Q: What does HSE06-D3(BJ)//r2SCAN+rVV10 give for the reaction Si-H* + Hf(NEtMe)4 → Si-NEtMe* + HfH(NEtMe)3 (ligand's swap with surface hydrogen) on dimerized Si(100)-(2×1), θ(H) = 1 ML, one H on every dimer atom (1.18 nm² cell) (remark: not checked against measurements)?
A: The precursor-state adsorption energy before reaction (negative = bound) is -1.01 eV, the energy of the separated products relative to the separated reactants is 0.33 eV, the ΔE_rxn from the separated reactants to the adsorbed products, prior to desorption is -0.67 eV and the desorption energy of the gas-phase product is 1.00 eV.